Simulation summary

Formula	Symmetry	Case	Theory	Remark	Result
TiPd2O6	P-31m	-	r2SCAN	doubtful	harmonic average of the effective mass of holes over crystal directions 1.923 m0
orthorhombic AgCNS	-	(001)-plane biaxial strain: +3%	PBEsol	-	harmonic average of the effective mass of holes over crystal directions 0.812 m0; energy difference ΔE with respect to the unstrained lattice 1.983 meV per atom; direction-averaged in-plane stress σ$_{ip}$ (positive for tension) 0.588 GPa
InGeS3	C2/m	-	rev-vdW-DF2	doubtful	harmonic average of the effective mass of holes over crystal directions 0.684 m0
Sr$_2$HfPtO$_6$	C2/m, no. 12	under 20 GPa pressure	SOGGA	doubtful	harmonic average of the effective mass of holes over crystal directions 2.955 m0
Rn	P6$_3$/mmc, no. 194	-	r2SCAN+D3(BJ)	-	harmonic average of the effective mass of holes over crystal directions 1.279 m0; Voigt–Reuss–Hill shear modulus 1.97 GPa; aggregate Young's modulus Y (VRH) 4.91 GPa; C$_{11}$ 6.11 GPa; C$_{12}$ 2.29 GPa
LiPbCoH6	P3m1	-	LDA	doubtful	harmonic average of the effective mass of holes over crystal directions 2.196 m0
Au2MgSiSeTe3	P1	-	EV93	-	harmonic average of the effective mass of holes over crystal directions 0.766 m0
CS2	Cmce	at 3 GPa	HLE16	doubtful	harmonic average of the effective mass of holes over crystal directions 1.195 m0